Calculated properties

| Compound | Case | Method | Remark | Impurity segregation energy with respect to a substitutional lattice site in bulk NiAl (negative if bound) [eV] |
|---|---|---|---|---|
| Co substituting for Al at the Σ9 (221)[1-10] symmetric tilt grain boundary in CsCl-type NiAl | solute on the Al site 0.2 Å away from the interface plane, boundary area of 0.74 nm² per solute atom | r2SCAN | not checked against measurements | -0.21 |